MACE-MPA-0+D3(BJ) (machine-learned potential) run on B2AsP [P-4m2] finished: energy of mixing from BP and BAs in the F-43m structure = 6.630 meV/atom
HSE run on orthorhombic ordered AgCl₀.₅Br₀.₅ (100) surface [Fmm2], thickness t = 11.2 Å finished: ionization energy = 7.0 eV
r²SCAN run on tetragonal At2 Cl2 Cs2 Sn1 [I4/mmm], Bi atom occupying a Sn lattice site (BiSn), 1 out of 5 finished: lattice constant a = 5.673 Å, lattice constant c = 19.33 Å, mean distance from the doped site to its 4 nearest neighbours = 2.850 Å, change in volume per atom = 0.543 %
HSE run on monoclinic ordered SiSe₀.₅S₀.₅ [C2] (remark: doubtful: it includes the strain energy of another functional's geometry) finished: energy of mixing from SiS and SiSe in the C2/m structure = 0.600 meV/atom